Calculated properties

crystal	symmetry	system	observed	theory	remark	result
Al<sub>2</sub>SiTe	I-42d, #122	(110) surface, 10.5-Å-thick slab	-	LDA	doubtful: it includes the strain energy of another functional's geometry	γ<sub>surf</sub> 0.78 J m-2
Ge3Si	Pmc21	Ga substituting for Ge (site 3 of 3), 1 in 24	-	r2SCAN	-	length of lattice vector a 3.936 Å; unit cell dimension b 6.839 Å; lattice constant c 6.542 Å; average nearest-neighbor distance at the 4-coordinate dopant site 2.411 Å; ΔV/V (per-atom volumes) -0.004 %
zirconium cobalt silicide (ZrCoSi)	P2<sub>1</sub>/m, #11	(010) surface, 5.7-Å-thick slab	-	PBEsol+DMFT	-	maximum PM-phase persistent d-shell moment 0.433 Bohr magnetons; largest instantaneous d-shell magnetic moment 1.472 Bohr magnetons; quasiparticle mass enhancement factor m*/m<sub>b</sub> 1.294
manganese cobalt germanide (MnCo<sub>2</sub>Ge)	Fm-3m, #225	-	-	PBEsol+DMFT	-	maximum PM-phase persistent d-shell moment 3.402 Bohr magnetons; largest instantaneous d-shell magnetic moment 3.582 Bohr magnetons
SSeSnZn	P3m1, #156	free-standing 2D crystal, 2-layer	-	HSE06	-	calculated lowest direct bandgap 2.073 eV; hole effective mass (harmonic mean over directions) 2.109 mₑ
L12 YPd3	Pm-3m	neutral Pd vacancy, 32-atom cell, Pd-rich	-	r²SCAN+D3(BJ)-ATM	-	formation enthalpy 1.72 eV
lithium magnesium titanium oxide (Li<sub>2</sub>MgTiO<sub>4</sub>)	I-4m2, #119	(100) surface, 8.1-Å-thick slab	-	r2SCAN	-	ionisation energy 6.03 eV
AsMgPPd<sub>5</sub>Y	P4mm, #99	-	-	r2SCAN	-	calculated band gap 0.00 eV
Zr2Pt2Te3Se5	Pm	-	-	rev-vdW-DF2	-	density of states within about 0.4 eV of the Fermi energy 0.258 states/eV per atom
Y-Ir-Bi compound YIrBi	P31m, #157	neutral native Y interstitial, 27-atom supercell, elemental reference states	-	HSE06	doubtful: it includes the strain energy of another functional's geometry	formation enthalpy 2.20 eV
K<sub>2</sub>PbSeTe	P2<sub>1</sub>/m, #11	(010) surface, 9.0-Å-thick slab	-	PBEsol+D3	-	calculated lowest direct bandgap 1.790 eV
Ca2Pt4SnSi3	P-4m2	neutral Ca vacancy, 30-atom cell	-	r2SCAN	-	density of states within about 0.4 eV of the Fermi energy 0.433 states/eV per atom
Fe-Ni compound Fe<sub>5</sub>Ni	C2/m, #12	(010) surface, 14.6-Å-thick slab	-	PBEsol	not the ground state; doubtful	γ<sub>surf</sub> 3.02 J m-2
indium bismuth oxide (InBiO<sub>2</sub>)	-	(10-10) slab, roughly 9 angstroms thick, using the ordered phase's crystallographic axes, outermost bismuth atoms replaced by antimony	-	rev-vdW-DF2	-	calculated band gap 0.00 eV
Au-Cu compound Au<sub>2</sub>Cu<sub>13</sub>	P-1, #2	(010) surface, 10.8-Å-thick slab	-	PBEsol	-	density of states within about 0.2 eV of the Fermi energy 0.299 states/eV per atom
hexagonal delafossite CuO<sub>2</sub>Y	-	Pb incorporated on the Cu sublattice, substitution level 1/8	undoped CuO2Y (phase not stated): optical gap = 3.5 eV	HSE06	doubtful: a hybrid seldom loses a moment, so this one has probably kept a false state from its start	calculated maximum gap around the Fermi energy 1.832 eV; calculated highest occupied to lowest unoccupied eigenvalue gap 0.000 eV; net spin magnetic moment per cell 0.000 Bohr magnetons; maximum local spin moment 0.000 Bohr magnetons
AsNSr<sub>2</sub>Zn	P2<sub>1</sub>/m, #11	(100) surface, 6.5-Å-thick slab	-	r2SCAN	-	ionisation energy 2.25 eV
Ni6HfGe4	P-6m2	-	-	r2SCAN	-	length of lattice vector a 6.752 Å; lattice constant c 3.611 Å
Ti3AuN2	P63/mmc	neutral Au vacancy, 48-atom cell, from the pure elements	-	r2SCAN	-	formation enthalpy 1.97 eV
Zr-Ga-Al compound ZrGa<sub>2</sub>Al<sub>3</sub>	C2/c, #15	(001) surface, 11.7-Å-thick slab	-	HSE06	doubtful: it includes the strain energy of another functional's geometry	γ<sub>surf</sub> 0.81 J m-2
sodium lithium lanthanum phosphide (NaLi<sub>2</sub>LaP<sub>2</sub>)	P-3m1, #164	(11-20) surface, 8.6-Å-thick slab	-	r2SCAN	-	γ<sub>surf</sub> 0.91 J m-2
Ta-V-Mo compound TaVMo<sub>6</sub>	P4/mmm, #123	-	-	BEEF-vdW	-	density of states within about 0.4 eV of the Fermi energy 0.548 states/eV per atom
lead cadmium sulfide (Pb<sub>4</sub>CdS<sub>5</sub>)	I4/m, #87	-	-	HISS	-	calculated band gap 1.64 eV
KLi2AcBi2	P-3m1	Pd substituting for Li, 1 in 8	-	r2SCAN	-	length of lattice vector a 4.864 Å; lattice constant c 9.349 Å; average nearest-neighbor distance at the 3-coordinate dopant site 2.828 Å; ΔV/V (per-atom volumes) -0.442 %